tetragonal KTcO4 (space group I4_1/a), at 3 GPa by mBJ → harmonic mean of the directional hole effective masses 4.746 m_e
monoclinic HfZr2N3 (space group C2/m), Immm order by PBEsol → volume per atom 11.6 Å3/atom
ice VIII (H2O) (space group I41/amd), +1% biaxial strain in the (001) plane by PBE+D3(BJ) → lowest zone-center optical phonon frequency (negative if imaginary) 182.1 cm⁻¹, mean high-frequency relative permittivity 2.426 [measured: unstrained H2O (ice I, P63/mmc): electronic permittivity = 1.72 (243 K, square of optical refractive index)]
cubic K3Sb (space group Fm-3m), at 3 GPa by r2SCAN → theoretical energy gap 1.96 eV [measured: K3Sb (cubic, Fm-3m): band gap = 1.4 eV (p-type photocathode)]
HfSSe, two-dimensional (2D) nanosheet by rSCAN → me* 0.42 m_e
rhombohedral CoNiSi4 (space group R-3m), -2% uniaxial strain along [11-20] by PBEsol → DOS near EF (about ±0.4 eV) 0.199 states/eV per atom, total energy per atom referenced to zero strain 3.583 meV per atom, uniaxial stress σ (positive in tension) -4.375 GPa
monoclinic LaAgSTe (space group P2_1/c), -1.6% biaxial strain in the (010) plane by LDA → volume per atom 23.6 Å3/atom
monoclinic Ta2O5 (space group Cm), +0.75% shear strain between [001] and [010] by LDA → average nearest-neighbor distance ⟨dNN⟩ 1.932 Å, smallest first-neighbour distance of tantalum 1.856 Å, first-shell Ta bond distance (max.) 2.255 Å